Computed values

compound; symmetry; method; remark; result
GaMn2O4; P4122, No. 91; HSE; -; sizes of the largest moments within atomic spheres (Mn) 4.04 μB
RhW3B3; Cmcm, No. 63; r²SCAN; -; "mean Bader charge (W) 0.90 e; mean Bader charge (Rh) -0.68 e; mean Bader charge (B) -0.67 e"
InCa4Ge; C2/c, No. 15; r²SCAN; -; "electrons per atom (filled shells, In 5s) 1.6; band centre from the Fermi level (filled shells, In 5s) -5.18 eV; electrons per atom (filled shells, In 5p) 3.8; band centre from the Fermi level (filled shells, In 5p) -0.97 eV; electrons per atom (filled shells, Ge 4s) 1.7; band centre from the Fermi level (filled shells, Ge 4s) -7.97 eV"
InTiHfC; P63mc, No. 186; r²SCAN; -; "states at the Fermi level per eV per atom of its element (Hf 5d) 0.34; states at the Fermi level per eV per atom of its element (Ti 3d) 0.50; states at the Fermi level per eV per atom of its element (In 5s) 0.030; states at the Fermi level per eV per atom of its element (In 5p) 0.098; states at the Fermi level per eV per atom of its element (C 2p) 0.023"
Nb5Mo; Cmmm; r²SCAN; metallic, and in good metals electrons carry most of the heat; "bulk over shear modulus 8.71; longitudinal sound speed 4.94 km/s; transverse sound speed 1.56 km/s; mean sound speed 1.78 km/s; Debye temperature 203 K; minimum lattice thermal conductivity 0.66 W/(m K)"
ZnMn4C2P; P-6m2, No. 187; r²SCAN; -; "mean Bader charge (Mn) 0.92 e; mean Bader charge (Zn) -0.19 e; mean Bader charge (C) -1.37 e; mean Bader charge (P) -0.73 e"
HgTlCsCl4; P21/m, No. 11; HSE; -; "calculated least direct gap 3.97 eV; calculated band gap with spin-orbit coupling 3.86 eV; calculated least direct gap with spin-orbit coupling 3.92 eV"
Al9Ca2Sr3; R-3m, No. 166; r²SCAN; -; bulk modulus 49 GPa
SrCu2Al2; I4/mmm; r²SCAN; -; "colour CIELAB (L*) 86; colour CIELAB (a*) -1; colour CIELAB (b*) 8; colour CIELAB (C*) 8"
tin(IV) sulfite (Sn(SO3)2); P21/c, No. 14; r²SCAN; -; "mean Bader basin volume (Sn) 9.8 Å³; mean Bader basin volume (S) 12.9 Å³; mean Bader basin volume (O) 15.5 Å³"
Ag2PtPdBa8; P2/m, No. 10; r²SCAN; -; energy of formation -0.37 eV/atom
tungsten diboride (WB2); R-3m, No. 166; r²SCAN; -; "reflectance (450 nm) 46 %; reflectance (550 nm) 45 %; reflectance (633 nm) 50 %; reflectance (650 nm) 52 %"
diplatinum silicide (Pt2Si); I4/mmm, No. 139; r²SCAN; -; "colour CIELAB (L*) 82; colour CIELAB (a*) 1; colour CIELAB (b*) 3; colour CIELAB (C*) 4"
CrNi5Zn4; P4/mmm; r²SCAN; -; "nearest neighbours (Ni–Zn) 2.49 Å; nearest neighbours (Cr–Ni) 2.54 Å"
AgPdSb6; C2/m, No. 12; r2SCAN+rVV10; -; volume 27.8 Å³/atom
Pt3Ge; C2/m; r²SCAN; -; calculated band gap 0.00 eV